Simulation summary

When PNO (I212121) is calculated with DFT (PBEsol), the lowest optical phonon at the zone centre (negative if imaginary) is 215.5 cm⁻¹, the mean electronic relative permittivity is 3.233 and the long-wavelength refractive index (mean over directions) is 1.798. We ran DFT (PBEsol) on tetragonal Fe2Ga intermetallic (I4/mcm, #140) and found that its lowest optical phonon at the zone centre (negative if imaginary) is 50.28 cm⁻¹. We ran DFT (PBEsol) on orthorhombic NaMg3ZnPAs2 (Pmm2, #25) and found that its lowest optical phonon at the zone centre (negative if imaginary) is -30.86 cm⁻¹. We ran DFT (PBEsol) on rhombohedral ordered Hg0.4Zn0.6Se (R3m, #160) and found that its lowest optical phonon at the zone centre (negative if imaginary) is 18.71 cm⁻¹. When C49-titanium disilicide ((100) in-plane biaxial strain of -1%) is calculated with HSE06 hybrid DFT, the lowest optical phonon at the zone centre (negative if imaginary) is 199.7 cm⁻¹. When half-Heusler ZrPdSn ((111) in-plane biaxial strain of +2%, no out-of-plane cell relaxation) is calculated with r2SCAN meta-GGA, the lowest optical phonon at the zone centre (negative if imaginary) is 159.5 cm⁻¹. When cubic ZrTaV4 intermetallic (F-43m, #216) is calculated with HSE06 hybrid DFT, the lowest optical phonon at the zone centre (negative if imaginary) is 114.7 cm⁻¹. When rhombohedral Zr2AlN (zirconium aluminum nitride) (R-3m, #166) (keeping the Zr2InN lattice) is calculated with HSE06 hybrid DFT, the lowest optical phonon at the zone centre (negative if imaginary) is 129.6 cm⁻¹. We ran r2SCAN meta-GGA on rhombohedral ordered In0.2Ga0.8P0.2Sb0.8 (R3m, #160) and found that its lowest optical phonon at the zone centre (negative if imaginary) is 31.64 cm⁻¹. When monoclinic ordered PtSSe0.5Te0.5 (Pm, #6) is calculated with HSE06+D3(BJ), the lowest optical phonon at the zone centre (negative if imaginary) is 112.1 cm⁻¹. When tetragonal LuSbO4 (I4_1/a, #88) (keeping the LaSbO4 lattice) is calculated with HISS, the lowest optical phonon at the zone centre (negative if imaginary) is 59.45 cm⁻¹. When rhombohedral B2AsSb (R3m, #160) (uniaxially strained by +1.5% along [1-100]) is calculated with DFT (PBEsol), the lowest optical phonon at the zone centre (negative if imaginary) is 109.1 cm⁻¹, the mean lattice thermal conductivity at 300 K is 265.1 W/(m K), the lattice thermal conductivity across the c axis at 300 K is 306.4 W/(m K), the lattice thermal conductivity along the c axis at 300 K is 182.6 W/(m K) and the mean lattice thermal conductivity at 300 K with a single isotope of each element is 332.1 W/(m K). When rhombohedral Al7P4Sb3 (R3m, #160) is calculated with PET-OMAD-S (machine-learned potential), the lowest optical phonon at the zone centre (negative if imaginary) is 33.96 cm⁻¹. When double perovskite Ba2LuNbO6 is calculated with DFT (PBEsol) (remark: doubtful: two programs disagree under PBEsol), the lowest optical phonon at the zone centre (negative if imaginary) is -75.02 cm⁻¹. When tetragonal Sr2Fe2OS2Cl2 (I4/mmm, #139) (uniaxially strained by +1% along [001]) is calculated with MACE-MPA-0 (machine-learned potential), the lowest optical phonon at the zone centre (negative if imaginary) is -55.08 cm⁻¹. We ran r2SCAN meta-GGA on trigonal HfCrSi2C4 (P3m1, #156) (keeping the HfTaSi2C4 lattice) and found that its lowest optical phonon at the zone centre (negative if imaginary) is 65.86 cm⁻¹.